formula	symmetry	system	method	AMSET thermopower at n = 10¹⁹ cm⁻³ and T = 300 K [uV/K]	n-type PF_max at 300 K calculated with AMSET [μW/(cm K²)]	AMSET-calculated best-axis power factor (PF) at 300 K, maximized over electron concentration [μW/(cm K²)]	n-type power factor anisotropy at 300 K (AMSET, best-axis peak over worst-axis value at the same doping)	zT_max (n-type, 300 K, assumed κ_lat)
CsInSb4	Pnma, No. 62	temperature: 300, bands: hse06, carriers: electrons, doping: 19	AMSET without the carriers' screening of phonons (r2SCAN's bands fitted to HSE06's, with spin-orbit coupling)	-180	8.6	19.0	20.6	0.22
LiNbO3-type zinc metastannate	R3c, No. 161	temperature: 300, bands: hse06, carriers: electrons, doping: 19	AMSET (r2SCAN's bands fitted to HSE06's, with spin-orbit coupling)	-107	3.2	3.3	1.0	0.08
Mg5SiSb2	R-3m, No. 166	temperature: 300, bands: hse06, carriers: electrons, doping: 19	AMSET without the carriers' screening of phonons (r2SCAN's bands fitted to HSE06's, with spin-orbit coupling)	-194	12.8	13.9	1.3	0.29
MgSb	Pbca	temperature: 300, bands: hse06, carriers: electrons, doping: 19	AMSET without the carriers' screening of phonons (r2SCAN's bands fitted to HSE06's, with spin-orbit coupling)	-310	25.8	33.3	2.2	0.56
InGeAsSe	R3m, No. 160	temperature: 300, bands: hse06, carriers: electrons, doping: 19	AMSET without the carriers' screening of phonons (r2SCAN's bands fitted to HSE06's, with spin-orbit coupling)	-236	22.0	22.6	1.0	0.50
Al2Te5	I4/m, No. 87	temperature: 300, bands: hse06, carriers: electrons, doping: 19	AMSET without the carriers' screening of phonons (r2SCAN's bands fitted to HSE06's, with spin-orbit coupling)	-220	5.1	5.2	1.1	0.12
cadmium metastannate	Pnma, No. 62	temperature: 300, bands: hse06, carriers: electrons, doping: 19	AMSET (r2SCAN's bands fitted to HSE06's, with spin-orbit coupling)	-101	2.9	2.9	1.0	0.08